First-principles data

According to r2SCAN, Ba₂CuSi₃ (Fmmm) (remark: metallic, and in good metals electrons carry most of the heat) has a K/μ of 1.34, a longitudinal speed of sound of 5.03 km s⁻¹, a shear wave velocity of 3.07 km s⁻¹, an average acoustic velocity of 3.39 km s⁻¹, a Debye temperature of 344 K and a minimum lattice thermal conductivity of 0.72 W/(m K).

According to r2SCAN, Rh3InGe2 (P63/mmc) (remark: metallic, and in good metals electrons carry most of the heat) has a K/μ of 2.85, a longitudinal speed of sound of 4.83 km s⁻¹, a shear wave velocity of 2.36 km s⁻¹, an average acoustic velocity of 2.65 km s⁻¹, a Debye temperature of 315 K and a minimum lattice thermal conductivity of 0.85 W/(m K).